## elementary step CF* -> C* + F* on the Pt(111) surface
rev-vdW-DF2 results
C-F distance in the transition state (breaking bond): 2.03 Å
magnitude of the transition state's imaginary frequency (rigid slab): 187 cm-1
net Bader charge on the adsorbate in the transition state: -0.62 e
zero-point correction to the forward barrier: -0.05 eV